First-principles data

When KCuPO4·H2O [P2_1/c] is calculated with r2SCAN+U, the energy above the convex hull is 0.0 meV per atom and the D_calc is 3.00 g cm⁻³.
When the 119Sn Mössbauer spectrum of ScNiSn [P-62m] is calculated with r2SCAN meta-GGA, the Sn Mössbauer isomer shift with respect to CaSnO3 or SnO2 is 1.64 mm/s, the quadrupole splitting ΔEQ of Sn is 0.89 mm/s, the EFG Vzz (Sn) is -9.48 ×10²¹ V/m² and the asymmetry parameter of the electric field gradient at Sn is 0.94.
We ran HSE06 hybrid DFT on BaSr4Au2O8 [I4/mmm] and found that its calculated smallest direct gap is 3.02 eV, its calculated band gap including spin-orbit coupling is 2.97 eV and its calculated minimum direct band gap with spin-orbit coupling is 2.97 eV.
When Cu3InTiSe4 [P2_1/m] is calculated with r2SCAN shifted to the HSE06 gap, the zero-frequency electronic refractive index is 2.91, the ion-clamped dielectric constant is 8.45, the n at 589 nm is 3.49, the Δn (long-wavelength limit) is 0.258, the birefringence at 589 nm is 0.377 and the photon energy at which the direct absorption coefficient reaches 1 μm⁻¹ is 2.23 eV.
We ran r2SCAN meta-GGA on TiNbPdZn [P4mm] and found that its real part of the dielectric constant at a wavelength of 633 nm is -7.5 and its imaginary relative permittivity (2nk) at 633 nm is 23.
When CsZrPS5 [P-1] is calculated with r2SCAN + SOC, the SOC-induced valence-band spin splitting is 0.00 meV, the valence-band spin-splitting constant is 0.00 eV Å, the conduction band spin-splitting energy is 0.00 meV and the conduction-band spin-splitting coefficient α is 0.00 eV Å.
When Zr5Fe2 [C2/c] is calculated with r2SCAN meta-GGA, the (ρλ)_max (worst transport axis) is 36.3 ×10⁻¹⁶ Ω m².
When Y5ZnS4 [I4/m] is calculated with r2SCAN meta-GGA, the ωp is 2.68 eV, the rms Fermi velocity ⟨v_F²⟩^(1/2) is 4.40 ×10⁵ m/s, the ρ0λ product is 32.2 ×10⁻¹⁶ Ω m², the smallest intraband plasma frequency is 2.62 eV, the largest intraband plasma frequency is 2.80 eV and the product of resistivity and electron mean free path along the most favourable axis is 29.7 ×10⁻¹⁶ Ω m².
When Pd5CdSe [P4/mmm] is calculated with r2SCAN meta-GGA, the V/N is 16.4 Å³/atom.
We ran r2SCAN shifted to the HSE06 gap on Li3CrH7 [Cm] and found that its zero-frequency electronic refractive index is 1.96, its ion-clamped dielectric constant is 3.86, its n at 589 nm is 2.03, its Δn (long-wavelength limit) is 0.091, its birefringence at 589 nm is 0.097 and its Abbe value is 22.
When Sc4Ni2AlGe4 [C2/m] is calculated with r2SCAN meta-GGA, the g(EF) is 0.33 per eV per atom.
When LaScP [I4/mmm] is calculated with r2SCAN meta-GGA, the NN Sc–P separation is 2.81 Å and the NN La–P separation is 3.14 Å.
We ran r2SCAN meta-GGA on Y6Mg5Ga [Cmmm] and found that its bare conduction-electron plasma energy Ep is 2.79 eV, its smallest principal Drude plasma energy ħω_p is 2.60 eV, its lowest plasmon frequency is 11.89 eV, its plasmonic figure of merit −ε′/ε″ at 633 nm is 0.11, its solar absorptivity of the opaque material is 45 % and its daylight transmittance of a 10 nm film is 27 %.
When RbGd2CuSeS3 [Cmcm] is calculated with r2SCAN meta-GGA, the electron m* (∥ a) is 0.40 m_0, the me* along b is 1.3 m_0 and the me*[001] is 4.3 m_0.
We ran r2SCAN meta-GGA on Cu2AuSi [Pnma] and found that its L* (CIELAB colour) is 78, its CIELAB a* is 0.00, its colour coordinate b* is 0.00 and its chroma C* is 0.00.
When Pd7AuGa2 [I4/mmm] is calculated with r2SCAN meta-GGA, the average Bader volume per Pd atom is 17.1 Å^3, the average Bader volume per Au atom is 17.9 Å^3 and the average Bader volume per Ga atom is 11.2 Å^3.